DFT results

- LaNiSiN in P4/nmm, (100) surface, 3.8 Å film: LDA (remark: doubtful: it includes the strain energy of another functional's geometry) specific surface energy 1.6 J/m²
- monoclinic AlBiS₂ in P2/c, #13, (0 0 1) surface, t_film = 11.8 Å: PBEsol specific surface energy 0.4 J/m²
- cubic CaTl₃ in Pm-3m, #221, (1 1 1) surface, t_film = 11.0 Å: r²SCAN+SOC (remark: doubtful: it includes the strain energy of another functional's geometry) specific surface energy 0.4 J/m²
- tetragonal AlFe₅V₄ in P4/mmm, #123, (1 1 0) surface, t_film = 6.0 Å: MACE-MPA-0 (machine-learned potential) specific surface energy 2.3 J/m²
- tetragonal Mg₂TiZr₂ in I4/mmm, #139, (1 1 0) surface, t_film = 6.4 Å: EAM (force field) specific surface energy 1.2 J/m²
- Mg2La8In in C2/m, (001) surface, 22.8 Å film: r²SCAN+SOC (remark: doubtful: it includes the strain energy of another functional's geometry) specific surface energy 0.9 J/m²
- cubic BaCaInZn in F-43m, #216, (1 1 0) surface, t_film = 13.9 Å: PBEsol specific surface energy 0.6 J/m²
- tetragonal Pd₄Si₄Sr in I4/m, #87, (1 0 1) surface, t_film = 8.0 Å: PBEsol specific surface energy 1.4 J/m²